HSEsol run on MgHg2ZnSe4 in P-42m finished: theoretical energy gap = 1.16 eV
r2SCAN+rVV10 run on TlCdFBr2 in P21/m finished: a-axis lattice constant = 7.938 Å, unit-cell edge length b = 4.045 Å, length of lattice vector c = 8.785 Å, mass per unit volume = 6.157 g/cm³, average distance from each atom to its closest neighbor = 2.505 Å, angle between the a and c axes of the conventional cell = 108.6 degrees